According to HSE06 hybrid DFT, a C atom (bonded to 1 B at 1.64 Å and 3 Si at 1.90 to 1.91 Å; bonded to the added B; 1.3 Å into the 4H-SiC from the interface at the Si face (0001) of 4H-SiC) at a Si dangling bond (backed by three C) with B in place of the Si (charge 0; 1.2 Å into the 4H-SiC from the interface at the Si face (0001) of 4H-SiC) in a stack of 4H-SiC slab with SiO2-covered polar surfaces (remark: one small model of the interface) has a ground-state C partial charge from intrinsic atomic orbitals of -0.90 e.